Q: What does r2SCAN give for diffusion of the pair of substitutional Ru and a vacancy on Si sites along the (112)[1-10] symmetric tilt grain boundary in C11b WSi2 (remark: not checked against measurements)?
A: The energy barrier to migration along [1-10] is 2.32 eV, the energy barrier to migration along [11-1] is 2.43 eV, the lowest activation energy for migration along the boundary minus that in the bulk is 1.30 eV and the migration barrier in the easiest direction minus the bulk's, plus the segregation energy is -1.32 eV.

Q: What does HSE06 give for migration of the Pt interstitial in alpha-aluminum(III) oxide (path: the lowest for long-range travel, charge 0) (remark: depends on the cell's size; not checked against measurements)?
A: The activation energy for migration is 1.17 eV.

Task: estimate the PBEsol on r2SCAN geometries result for Co diffusion via vacancies in hexagonal niobium disilicide (NbSi2) (P6222) (substitutional on the Si site, paired with V_Si) (remark: not checked against measurements; activation energies built on it missed their lab check).
Answer: activation energy for migration in the [001] direction 0.81 eV, upper bound on the barrier to 3D long-range migration, Em 1.10 eV and energy of the highest solute–vacancy exchange transition state above the lowest-energy solute–vacancy pair 0.81 eV

Task: estimate the RPBE on r2SCAN geometries result for Fe diffusion via vacancies in cubic rhodium aluminide (RhAl) (Pm-3m) (substitutional on the Rh site, paired with V_Rh) (remark: not checked against measurements; an upper bound; activation energies built on it missed their lab check).
Answer: 3D migration barrier 3.43 eV and energy of the highest solute–vacancy exchange transition state above the lowest-energy solute–vacancy pair 3.24 eV